At the SG4 level, Ti₆AgAu (Pm-3, No. 200) shows a volume of 16.2 Å³/atom.